Simulation summary

Calculations on Al substituting for Si (4-fold site) in Ca2Ir4ZnSi3 in P-4m2 (1 in 9) with DFT-LDA (remark: doubtful: it includes the strain energy of another functional's geometry) yield a substitution energy of 0.05 eV.
With GGA-PBEsol, we obtain for substitutional gold on the molybdenum site (Au_{Mo}) in dimolybdenum carbide in P-31m (1-in-18 replacement) (remark: doubtful) a substitution energy of 2.57 eV.
Calculations on substitutional bismuth on the polonium site (Bi_{Po}) in Cs2PoI6 in Fm-3m (1-in-4 replacement) with DFT-LDA (remark: doubtful: it includes the strain energy of another functional's geometry) yield a substitution energy of -0.15 eV.
With r²SCAN, we obtain for substitutional bismuth on the tin site (Bi_{Sn}) in Sr2CaSnTe4 in P2/m (1-in-4 replacement) a substitution energy of 1.39 eV.
With GGA-PBEsol, we obtain for substitutional hafnium on the titanium site (Hf_{Ti}) in Ti2ZnN in P6_3/mmc (1-in-16 replacement) a substitution energy of 0.34 eV.
With SevenNet-0+D3(BJ) (machine-learned potential), we obtain for N substituting for O (site 3 of 3) in MgY2HfO6 in P21/c (1 in 24) a substitution energy of 4.75 eV.
Calculations on As substituting for Al (site 3 of 3) in FeAl6 in Cmcm (1 in 24) with HSE yield a substitution energy of 1.11 eV.
Calculations on substitutional oxygen on the fluorine site (O_{F}) in Rb2NbF6 in P-3m1 (1-in-18 replacement) with SevenNet-0 (machine-learned potential) yield a substitution energy of 0.14 eV.
With HSE, we obtain for Al substituting for Si (site 2 of 2) in W2TiSi2C5 in P3m1 (1 in 8) a substitution energy of -0.34 eV.
With GGA-PBEsol, we obtain for substitutional rhodium on the zinc site (Rh_{Zn}) in LiNbO3-type zinc metagermanate in R3c (1-in-8 replacement) a substitution energy of 3.25 eV.
With r²SCAN, we obtain for substitutional bismuth on the germanium site (Bi_{Ge}) (site 2 of 8) in Ge2Si in P1 (1-in-16 replacement) (remark: doubtful) a substitution energy of 1.55 eV.
With rev-vdW-DF2, we obtain for substitutional silver on the hafnium site (Ag_{Hf}) in HfNi2Si2 in I4/mmm (1-in-5 replacement) (remark: doubtful: it includes the strain energy of another functional's geometry) a substitution energy of 3.50 eV.
With GGA-PBEsol, we obtain for substitutional zinc on the silver site (Zn_{Ag}) (6-fold site) in YAg5 in F-43m (1-in-20 replacement) a substitution energy of -0.40 eV.
Calculations on substitutional titanium on the silicon site (Ti_{Si}) in akimotoite (magnesium metasilicate) (1-in-14 replacement) with r²SCAN+D3(BJ) yield a substitution energy of -0.72 eV.
With r²SCAN+rVV10, we obtain for substitutional indium on the sodium site (In_{Na}) (6-fold site) in Na2AuSn3 in P6_3/mmc (1-in-8 replacement) a substitution energy of 1.20 eV.
With r²SCAN, we obtain for Te substituting for Se in La5CSe4 in I4 (1 in 12) a substitution energy of 1.13 eV.